Calculated properties

compound	space group	system	functional	remark	electron work function [eV]
(110)-oriented Fe4PtNi surface	Pmmm	film 6.2 angstroms in thickness	DFT-PBEsol	-	5.0
(100)-oriented Ta4W surface	I4/m	film 10.9 angstroms in thickness	GAM	-	4.0
(10-10)-oriented Hf3IrAu2Al3 surface	P-62m	film 11.6 angstroms in thickness	HISS	-	3.7
Ir2PtGe4	C2/m	(001) surface, 11.3 Å film	DFT (r2SCAN)	-	4.7
(110)-oriented Ti3Ru surface	Fm-3m	film 4.4 angstroms in thickness	r2SCAN+SOC	-	4.1
(001)-oriented La8Al2Ge surface	C2/m	film 13.4 angstroms in thickness	DFT (r2SCAN)	-	2.7
(10-10)-oriented Ti2Sn surface	P63/mmc	film 16.3 angstroms in thickness	DFT-PBEsol	-	4.2
CoPt2Cu	R-3m	(10-10) surface, 7.8 Å film	DFT (r2SCAN)	-	5.1
ordered PtS0.5Se1.5	-	Sb atom occupying a Se lattice site (site 5 of 6) in a sheet, x_Sb = 8.33%	DFT (r2SCAN)	doubtful	6.0
HfZr2Zn3	P4/mmm	(101) surface, 12.4 Å film	DFT (r2SCAN)	-	3.9
HfSi	-	(001) film, about 8 Å thick	DFT-PBEsol	-	4.1
TlSe-type InGaSe2	I4/mcm	(100) surface, 12.1 Å film	v2-sregTM	-	5.1
TaNbAgS4	-	neutral Ta vacancy in a sheet, 28-atom cell	optB88-vdW	doubtful	6.1
(110)-oriented Ca4FeO5 surface	I4/m	film 10.4 angstroms in thickness	r2SCAN+rVV10	-	1.8
MnGeTe3	R-3	two-dimensional crystal, 2L	hybrid DFT (HSE06)	-	5.3
Au2Cu3	-	slab cut parallel to the (001) plane, ca. 15 Å thick, outermost gold exchanged for lithium	DFT (LDA)	-	2.6
(110)-oriented PtNiSb4 surface	P2/m	film 12.6 angstroms in thickness	DFT-PBEsol	-	4.7
In3Te2	-	slab cut parallel to the (11-20) plane, ≈9-Å-thick layer	vdW-DF3-opt2	-	4.5
(100)-oriented LaPdCuSn2 surface	P21/m	film 9.1 angstroms in thickness	r2SCAN+SOC	-	4.1
SbSe2	P-3m1	two-dimensional crystal, 5L	rev-vdW-DF2	-	5.6
Ca4IrCu	C2/c	(001) surface, 5.3 Å film	optB88-vdW	-	2.3
BaRuIrAs2	-	(100) film, about 8 Å thick, with Co for the outermost Ru	DFT-PBEsol	-	3.8
LaPdSn	Pnma	(001) surface, 11.9 Å film	optB88-vdW	-	2.7
(001)-oriented CoNi4 surface	I4/m	film 3.5 angstroms in thickness	BLYP	-	4.7